Calculated properties

Q: What does r²SCAN on HSE06 geometries give for a complex of a Mg-on-Al substitution and an interstitial H atom in α-Al2O3 [R-3c] (charge -1, spin 1/2, about C3 symmetry, nucleus: Al with 6 O at 1.83 to 2.02 Å, 3.65 Å from the atom with the most spin, mean of 3 alike) (remark: this charge is never the stable one; the isotropic part lacks core polarization)?
A: The isotropic ²⁷Al hyperfine coupling a is 3.12 MHz and the axial ²⁷Al hyperfine coupling b (A∥ = a + 2b) is 0.53 MHz.